First-principles data

DFT (r2SCAN) run on Cu2ZnSiS4 in Pc finished: magnetization M = 0.00 μB per atom
DFT (r2SCAN) run on CsPbLuF6 in P3m1 finished: magnetization M = 0.00 μB per atom